Calculated properties

hafnium(IV) oxide (Pca2_1), (Sr_Hf–Ta_Hf) defect complex, charge 0, spin 1/2, about C1 symmetry, nucleus: Ta with 7 O at 1.85 to 2.27 Å, part of the defect, 3.71 Å from the atom with the most spin by r²SCAN on HSE06 geometries (remark: transition-metal guests' couplings missed their lab check; this charge is never the stable one; the electron may be partly the host's own; the isotropic part lacks core polarization; in a test radical the isotropic part was over 25% off the all-electron value) => ¹⁸¹Ta anisotropic hyperfine parameter b (A∥ = a + 2b) 0.12 MHz